At the hybrid DFT (HSE06) level, In substituting for Si (In$_{Si}$) (8-fold site) in Sc$_2$Pt$_4$AlSi$_3$ (#115) (site fraction 1/12) shows a substitution energy of 0.98 eV.
According to HSEsol, the (010) facet of ScIn$_2$N$_3$ (#71) (film thickness 7.0 Å) has an EA of 3.12 eV.
At the DFT-LDA level, Nb substituting for Mo (site 1 of 2) in TaWMo2Se8 (Cm) (1 in 4) (remark: doubtful: the cells may differ in a second way, such as a distortion that only some of them made, so their differences needn't come from the stated change) shows an average DOS within approximately ±0.4 eV of the Fermi level of 0.461 states/eV per atom.
According to DFT (PBEsol), Ge substituting for Al (Ge$_{Al}$) (site 3 of 4) in GaAl$_2$N$_2$P (#1) (site fraction 1/8) has a substitution energy of 2.90 eV.
At the PBEsol+D3(BJ) level, the (100) surface of CuClI (P-1) (16.2 Å film) (remark: doubtful: it includes the strain energy of another functional's geometry) shows a surface energy of 0.40 J m⁻².
At the SOGGA11 level, Cu3BiS4 (P-43m) shows a theoretical bandgap of 0.00 eV.
According to DFT (r2SCAN), a neutral vacancy on the Al sublattice (V$_{Al}$) (site 1 of 2) in MnFeRh$_4$Al$_2$ (#123) (32-atom supercell) has an average DOS within approximately ±0.4 eV of the Fermi level of 0.478 states/eV per atom, a spin polarization near E$_F$ of 45.34 %, a total spin moment m$_s$ of the cell of 34.6 μB and a maximum spin magnetic moment on a single atom of 3.746 μB.
At the DFT (r2SCAN) level, Pd substituting for Ni in CoNi2Au3Sn6 (C2/m) (16.7% Pd) shows an average DOS within approximately ±0.4 eV of the Fermi level of 0.447 states/eV per atom.
According to DFT (r2SCAN), Sc$_4$Au$_2$CuGa (#166) has an average volume per atom of 18.7 Å³ per atom.
According to MACE-MPA-0 (machine-learned potential), a neutral vacancy on the Au sublattice (V$_{Au}$) (site 4 of 4) in Au$_4$AgCu$_2$Sn$_5$ (#156) (vs. pure elements, 36 atoms/cell) has a formation enthalpy of 0.77 eV.
At the MACE-MPA-0 (machine-learned potential) level, NiAuAgIn$_2$ (#156) shows an average volume per atom of 19.8 Å³ per atom.
According to DFT (PBEsol), Cl substituting for Te (Cl$_{Te}$) (next to 2 Be and 2 Zn) in BeZn$_3$Te$_4$ (#115) (site fraction 1/16) has a substitution energy of 0.96 eV.
At the hybrid DFT (HSE06) level, the (110) facet of NaCl-type radium oxide (film thickness 4.0 Å) shows a VBM depth below vacuum of 3.60 eV.
According to HISS, Na2TlSbI6 (R3) has a theoretical max. energy gap near E$_F$ of 2.588 eV and a theoretical electronic gap between occupied and empty levels of 2.588 eV.
According to WC, Y$_2$CuS (#11) has an average DOS within approximately ±0.4 eV of the Fermi level of 0.591 states/eV per atom.
At the r²SCAN+rVV10 level, Sc3BiSe4TeS (Cm) shows a formation energy per atom of -1.46 eV/atom.
According to HISS, a neutral Pd-on-Pt antisite in MgPtPdAg (Pmmm) (32-atom cell) has an average DOS within approximately ±0.4 eV of the Fermi level of 0.251 states/eV per atom.
At the hybrid DFT (HSE06) level, a neutral vacancy on the Sb sublattice (V$_{Sb}$) in Ga$_4$PAs$_2$Sb (#115) (32-atom supercell) shows a theoretical electronic gap between occupied and empty levels of 0.000 eV.
At the DFT (PBEsol) level, the (010) surface of Sr4GaBi (C2/c) (14.7 Å film) shows a surface energy of 0.37 J m⁻².
According to rVV10, Sb substituting for Se (Sb$_{Se}$) (2-fold site) in PtTeSe$_4$ (#12) (site fraction 1/24) has an average DOS within approximately ±0.4 eV of the Fermi level of 0.383 states/eV per atom.
At the DFT (r2SCAN) level, a neutral vacancy on the Nb sublattice (V$_{Nb}$) in Sr$_2$NbO$_4$ (#139) (35-atom supercell) shows an average DOS within approximately ±0.4 eV of the Fermi level of 0.000 states/eV per atom.
At the N12 level, the (10$\bar{1}$0) facet of Y$_2$Ni$_3$Cu (#194) (film thickness 4.4 Å) shows an electron work function of 2.88 eV.
According to DFT-LDA, the (110) facet of Fe$_2$NiP (#82) (film thickness 12.5 Å) has a net spin moment of 1.04 μB per atom.
According to hybrid DFT (HSE06), MgCd3Se4 (P-43m) has a theoretical bandgap of 2.02 eV.